Formula, Symmetry, Case, Functional, Remark, Isotropic ²⁵Mg hyperfine coupling a [MHz], Axial ²⁵Mg hyperfine coupling b (A∥ = a + 2b) [MHz]
theta-aluminum oxide, -, "complex formed by Mg substituting for Al and Ga substituting for Al, charge 0, spin 1/2, on the Al site with 4 O at a mean 1.77 Å and the Al site with 6 O at a mean 1.93 Å, about C1 symmetry, nucleus: Mg with 6 O at 1.96 to 2.13 Å, part of the defect, 2.13 Å from the atom with the most spin", HSE06, "HSE06, which gave the structure, may spread the hole too far; the isotropic part lacks core polarization", 1.78, -0.26
wurtzite aluminum nitride, No. 186, "complex formed by Mg substituting for Al and Be substituting for Al, charge 0, spin 1, about C1 symmetry, nucleus: Mg with 4 N at 1.99 to 2.21 Å, part of the defect, 3.8 Å from the atom with the most spin", PBEsol on HSE06 geometries, the isotropic part lacks core polarization, 2.10, -0.88
wurtzite gallium(III) nitride, -, "complex formed by Mg substituting for Ga and Cd substituting for Ga, charge 0, spin 1, about Cs symmetry, nucleus: Mg with 4 N at 2.02 to 2.06 Å, part of the defect, 2.06 Å from the atom with the most spin", r2SCAN on HSE06 geometries, the isotropic part lacks core polarization, 2.04, -0.24
C, Fd-3m, "Mg on C's site next to a vacancy of C, charge -2, spin 1, about D3d symmetry, nucleus: Mg with 6 C at 2.06 to 2.07 Å, part of the defect, 2.06 Å from the atom with the most spin", HSE06, the isotropic part lacks core polarization, 10.9, -0.25
MgO, Fm-3m, "Pb on Mg's site, charge +1, spin 1/2, about Oh symmetry, nucleus: Mg with 6 O at 2.03 to 2.11 Å, 4.27 Å from the atom with the most spin, mean of 6 alike", HSE06, the isotropic part lacks core polarization, -3.77, -0.39